ωB97M-V/SMD//B3LYP-D4 predicts that Si-Si bond oxidation by H2O2 in water (silicon cluster model SiH2(OH)-SiH(SiH3)2) (explicit solvation by 3 extra waters, 1 molar etchant, oxidation in more than one elementary step) (remark: this method missed its lab check) has an electronic energy change from the isolated reactants to the product complex of -554.9 kJ mol⁻¹.
ωB97X-D3(BJ) predicts that gaseous AsOF (name: fluorooxoarsenic) has an ω_1 (harmonic, 3 modes in ascending order) of 320 1/cm, an ω_2 (harmonic, 3 modes in ascending order) of 676 1/cm and an ω_3 (harmonic, 3 modes in ascending order) of 1092 1/cm.